Calculated properties

compound  space group  functional  theoretical density [g/cc]  nearest-neighbor distance averaged over all atoms [Å]  cell parameter a [Å]  b lattice parameter [Å]  unit-cell parameter c [Å]  mean Hf-site bond distance (CN = 6) [Å]
orthorhombic HfZnMgO4  Imma  DFT-r2SCAN  6.781  2.027  6.005  6.265  8.649  2.083